Computed values

## Mo3Se4 (R-3), (10-11) surface, slab: large
r2SCAN results
r²SCAN adsorption energy of H: 0.10 eV
r²SCAN adsorption energy of S: 0.02 eV
r2SCAN adsorption energy of H relative to that of S: 0.08 eV